[HSE06] monoclinic ZrO2 (space group P21/c), Os on Zr's site, charge +3, spin 1/2, about C1 symmetry: total net spin on oxygen atoms = 0.33 electrons, total net spin on osmium atoms = 0.66 electrons, total net spin on zirconium atoms = 0.01 electrons